Computed values

formula & symmetry & theory & result \\
\hline
Re$_{6}$ZnAl$_{2}$ & No. 139 & a learned potential, on a structure that the potential relaxed and DFT didn't & MLIP-relaxed volume (no DFT relaxation) 14.18 Å3/atom; formation energy from a machine-learning potential on its own relaxed structure without DFT relaxation -0.131 eV per atom; MLP-predicted formation energy with respect to competing phases for a structure relaxed by the MLP only, without DFT 46 meV per atom \\
Im-3m Fe(100) on P42/mnm ZnF2(110) & - & r2SCAN+rVV10 & d$_{min}$ (film–substrate) 1.96 Å; interfacial dipole -1.68 eV \\